Computed values

Calculations on the reaction O-Si(nPr)Cl2* + H2O → O-SiCl2(OH)* + C3H8 (co-reactant's ligand exchange; following O-H* + Si(nPr)Cl3 → O-Si(nPr)Cl2* + HCl; the grafted Si is bonded to one O of the surface) on α-cristobalite SiO2(101) with 4.9 single silanols per nm² (1.63 nm² cell) with r²SCAN+rVV10 (remark: not checked against measurements) yield a precursor-state adsorption energy before reaction (negative = bound) of -0.74 eV, a reaction energy from separated reactants to separated products of -0.98 eV, a reaction energy at the most stable site found, from separated reactants to separated products of -1.19 eV, a reaction energy from separated reactants to adsorbed products, before desorption of -1.26 eV and an E_des of the gaseous product of 0.28 eV. Calculations on the etch step (*Si)SiCl3 + Cl(g) → *Si• + SiCl4(g) (Cl• breaking the last Si-Si back bond; once the site has reacted with 2 HCl) on Si(111), with one H on each top Si atom (1.15 nm² cell) with HSE06-D3(BJ)//r²SCAN+rVV10 with a ωB97M-V cluster correction (remark: not checked against measurements; its electronic state is in doubt; without the halogen atom's spin-orbit coupling) yield an adsorption energy of the unreacted molecule (negative = exothermic) of -0.16 eV.